monoclinic ZrO<sub>2</sub> (space group P2<sub>1</sub>/c), tungsten substitutional on zirconium, total magnetic moment 0 μB for q = +2 and 1 μB for q = +1 by HISS (remark: such values missed their lab check) -> FWHM at 0 K of the luminescence from electron capture by a centre of charge +2 0.61 eV
m-HfO<sub>2</sub>, silver substitutional on hafnium, charge -3, atom: O with 2 Hf at 1.94 to 2.02 Å and 1 Ag at 2.25 Å, 2.3 Å from the defect by HSE06 ΔSCF on r2SCAN geometries (remark: such values missed their lab check) -> O 1s core-level shift relative to the same site in the perfect crystal -1.40 eV, O 1s core-level shift with respect to the site-averaged pristine bulk value -1.66 eV
low-density a-InGaZnO<sub>4</sub> (ρ = 5.53 g/cm³), In atom (bonded to 6 O at 2.08 to 2.50 Å), pristine, quenched model 6 by HSE06 on r2SCAN geometries (remark: such values missed their lab check, which had only other elements; a learned potential made the glass) -> ¹¹⁵In NQCC (C_Q) 140 MHz
C at the coincidence interface of Cu(111) with bcc Ta(110), one solute atom per 0.78 nm², matched at 14:10 surface cells, rotated by 10.2°, Ta strained by 3.1% and -2.7% by r²SCAN (remark: this method missed its lab check; an idealized interface, with no sites tried inside the Ta; the conductor would break within itself first) -> effect of solute on work of separation, per solute atom, Rice-Wang (positive = cohesion-enhancing, negative = embrittling), Cu-side fracture surface carrying the solute 3.07 eV, change in work of separation per area for cleavage that leaves the solute on copper 0.63 J/m2
cubic TaC (space group Fm-3m), randomly distributed substitutional H on C sites, mean over directions with stationary atoms, defect-to-lattice-site ratio 5.8:100, or 12% of the carbon positions by LDA + Kubo-Greenwood on PBEsol geometries (remark: not checked against measurements) -> residual electrical resistivity 67.6 μΩ cm, residual electrical resistivity normalized by defect concentration 12 μΩ cm per % of sites
bare C54-TiSi2(001), surface Si atom (bonded to 2 Si and 4 Ti, and to Si of the adsorbate; 0.1 Å above the adsorbate-free surface's top heavy atom) beside reacted SiHCl3 (split into Cl2HSi (on Si and Ti) and Cl (on Ti)), coverage 0.64 per nm² by r2SCAN+rVV10 (remark: the thin slab distorts; the surface is metastable, as it has a lower form; other products may be lower) -> length of the shortest silicon–silicon bond 2.55 Å, d<sub>max</sub>(Si–Si) 2.56 Å, d<sub>min</sub>(Si–Ti) 2.64 Å, maximum bond distance r<sub>max</sub>(Si–Ti) 2.94 Å, length of the Si–Si bond to the adsorbate 2.33 Å
ionizing electron–La(SiH<sub>3</sub>)<sub>3</sub> collision producing La(SiH<sub>3</sub>)<sub>2</sub> + SiH<sub>3</sub>⁺ + 2e in the gas phase by r2SCAN-D4//ωB97X-D3(BJ) (remark: not checked against measurements) -> thermochemical onset at 0 K 10.51 eV
cubic NiAl (space group Pm-3m), palladium substitutional on nickel by PBEsol on r2SCAN geometries (remark: not checked against measurements) -> dissolution energy of Pd with elemental bulk Pd and Ni as reference states -0.22 eV
α-Al2O3 (space group R-3c), Cl on O's site next to a vacancy of Al, charge +1, spin 1/2, about C1 symmetry, nucleus: Al with 6 O at 1.80 to 1.98 Å, 1.92 Å from the atom with the most spin by PBEsol on HSE06 geometries (remark: the ground state is unsure; the isotropic part lacks core polarization) -> ²⁷Al isotropic hyperfine coupling constant -9.49 MHz, axial part b of the aluminum-27 hyperfine interaction (A∥ = A<sub>iso</sub> + 2b) 0.57 MHz
clean Cu(111) surface, reaction SiMe2(NMe2)2 → SiMe2(NMe2)* + NMe2* (SiMe2(NMe2)2 = bis(dimethylamino)dimethylsilane), simulation cell cross-section 0.88 nm² by optB88-vdW//r2SCAN+rVV10 (remark: not checked against measurements) -> reaction energy before product desorption, relative to the separated reactants -0.10 eV
cluster of 3 W atoms on the bare InP(110) surface, putative ground state, reactive adsorption included by rev-vdW-DF2 (remark: the same calculation in r2SCAN+rVV10 missed its lab check; may include a change of the surface itself; an atom lies within the surface; it reacts with the surface, and a lower structure may well be missing) -> E<sub>b</sub>/n relative to isolated adatoms (positive = attractive) 0.73 eV, formation energy per metal atom (reference: bulk metal) 1.90 eV, energy released per atom on forming the adsorbed cluster from free gas-phase atoms (positive if exothermic) 6.83 eV
2-atom cluster of ruthenium on an α-cristobalite SiO<sub>2</sub>(101) slab terminated with 4.9 single silanols nm⁻², prior to any reaction with the substrate by r2SCAN+rVV10 (remark: this method missed its lab check; rests on an intact structure that is metastable against reacting with the surface; the flat form isn't level) -> energy of the heaped or upright form less the flat-lying form -0.04 eV
GaN, defect pair of a tin substitutional on gallium and a nitrogen vacancy defect, total magnetic moment 1 μB for q = +1 and 0 μB for q = 0 by HISS -> generalised configuration coordinate offset ΔQ between the +1 and 0 charge states 6.23 amu^½ Å, largest atom displacement on changing charge state, +1/0 0.45 Å
4H-SiC(0001), with one H on each top Si atom, etch step (*C)3SiH + F(g) → (*C)3Si• + HF(g) (F• taking H), 0.98 nm² cell by r2SCAN+rVV10 (remark: on the hexagonally stacked one of this polytype's two terraces) -> change in zero-point energy from isolated reactants to isolated products 0.01 eV
N<sub>2</sub>H<sub>4</sub>* + I* → NH<sub>2</sub>NH* + HI* step on the (321) surface of Mo by r2SCAN+rVV10//rev-vdW-DF2 (remark: the same calculation in rev-vdW-DF2 missed its lab check) -> activation barrier from reactants adsorbed at infinite separation 1.99 eV
amorphous In-Ga-Zn oxide (In:Ga:Zn = 1:3:6), O atom (of a hydroxyl; neighbours Zn at 1.94 Å (which has 3 O), Zn at 2.01 Å (4 O), Zn at 2.15 Å (4 O); H at 0.994 Å; 0.99 Å from the defect) at interstitial H (charge +1; as a hydroxyl; nearest metals Zn at 2.4 Å, Zn at 2.5 Å, Zn at 2.5 Å, Zn at 2.6 Å and Ga at 2.8 Å) by r2SCAN with a full core hole (remark: such values missed their lab check; a learned potential made the glass) -> shift in the O K-edge absorption threshold with respect to the same atom without the defect 2.19 eV, E<sub>centroid</sub>(with defect) − E<sub>centroid</sub>(without defect) for the same atom's O K-edge absorption 1.01 eV
anatase polymorph of TiO<sub>2</sub>, C2/c phase under +2% (112) epitaxial strain, crystallographic axes of ideal anatase chosen so that a ≤ b by PBEsol on r2SCAN+rVV10 geometries (remark: this method missed its lab check) -> aa component of the electronic dielectric tensor 6.88, ε^∞_bb 6.88, electronic (ion-clamped) permittivity along c 6.35
a-Al<sub>2</sub>O<sub>3</sub>/a-SiO<sub>2</sub> stack, Al atom (bonded to 4 O at 1.70 to 1.85 Å; 4.4 Å from the defect's centre; 1.2 Å into the amorphous Al2O3 from the interface) at interstitial H (charge +1; 0.4 Å into the amorphous Al2O3 from the interface) in a stack by HSE06 ΔSCF (remark: atoms' shifts narrowly missed their lab check; one small model of the interface; the frozen core made Al's shifts 12% off in test molecules) -> change in the same atom's Al 2p binding energy on introducing the defect 0.42 eV
gaseous Se(iPr)2, name: diisopropylselenium by ωB97M-V//ωB97X-D3(BJ) -> cation relaxation energy (E<sub>relaxed</sub> − E<sub>neutral</sub> geometry) -0.06 eV
gas-phase Fe(CO)<sub>4</sub>⁺ production via e⁻ + Fe(CO)<sub>4</sub>(OH<sub>2</sub>) → Fe(CO)<sub>4</sub>⁺ + H<sub>2</sub>O + 2e⁻ by r2SCAN-D4//ωB97X-D3(BJ) (remark: not checked against measurements; the double hybrid and the other functionals disagree; a ground state's spin is unsure) -> thermochemical onset at 0 K 8.25 eV
α-As<sub>2</sub>Se<sub>3</sub>, antimony substitutional on arsenic, occupying 4e with 3 Se neighbours at an average 2.43 Å by DD-RSH-CAM (remark: this charge state isn't settled) -> Sb–Se nearest-neighbour bond length for charge -2 2.61 Å, displacement of Sb from the lattice site in charge state -2 0.40 Å
Si(100)-(2×1) with the dangling bond of each dimer atom saturated by H, band of the N-C stretch of CH2 bonded to C and N (mixed with the rock of CH3 bonded to C; C-C stretch of CH3 bonded to C; the lower in wavenumber of 2 such; one mode per cell) at the reacting site after the step Si-H* + Hf(NEtMe)4 → Si-Hf(NEtMe)3* + HNEtMe, supercell cross-section 1.2 nm² by rev-vdW-DF2 (remark: the product may have lower forms) -> harmonic frequency 853 cm^-1
dissociation of adsorbed CH<sub>3</sub>C(O)CHCCH<sub>2</sub> into adsorbed CH<sub>3</sub>CCHCCH<sub>2</sub> and an adsorbed O atom on Si-terminated PtSi(011) (axes b < a < c) by rev-vdW-DF2 -> TS C···O distance (bond cleavage) 2.14 Å, ν<sub>imag</sub> of the transition state (magnitude, slab frozen) 243 cm^-1, net adsorbate charge at the transition state from Bader analysis -2.23 e, change in forward activation energy on including zero-point energy -0.09 eV
Al3Sc (space group Pm-3m), free-standing 3.07 nm thick (111) film, 13 atomic layers, with 3.5 N atoms/nm² adsorbed in an ordered layer on the top face, 300 K, current along [10-1] by r²SCAN (remark: not checked against measurements) -> Sharvin conductance per unit width with E<sub>F</sub> shifted by -0.2 eV 14.0 G₀/nm, Sharvin conductance per unit width with E<sub>F</sub> shifted by -0.1 eV 13.9 G₀/nm, Sharvin conductance per unit width with E<sub>F</sub> shifted by +0.1 eV 14.0 G₀/nm, Sharvin conductance per unit width with E<sub>F</sub> shifted by +0.2 eV 13.5 G₀/nm